r2SCAN predicts that an O atom (bonded to 1 In and 2 Ga; 3.00 Å from the defect) at an O vacancy (charge +2; the missing O was bonded to 2 In and 1 Ga; nearest metals Ga at 1.9 Å, In at 2.4 Å, In at 2.6 Å, Ga at 3.5 Å and Ga at 3.5 Å) in amorphous phase of InGaZnO4 (270 K/ps quench) (remark: such values missed their lab check; a learned potential made the glass) has a ¹⁷O quadrupolar coupling constant C_Q of 6.32 MHz and an asymmetry ηQ of the quadrupole coupling tensor of 0.40.